Computed values

Task: estimate the r²SCAN+rVV10 result for RhAs (Pnma).
Answer: mass density 9.56 g/cm³, atomization energy per atom 4.98 eV/atom and D(E_F) 0.417 per eV per atom
Experimentally, it has a density of 9.72 g/cm³ (cherepanovite, natural mineral with minor Ru, Pt, Ni, calculated from X-ray cell).

Q: What does r2SCAN give for Cd4O3Te (No. 215)?
A: The shear modulus of elasticity is 11 GPa and the Young's modulus of elasticity is 32 GPa.

Task: estimate the r2SCAN result for YTi4Mn2 (No. 139).
Answer: mean atomic volume 18.6 Å³/atom

Q: What does HSE06 give for GaAl2V3O12 (C2)?
A: The theoretical E_g is 5.24 eV.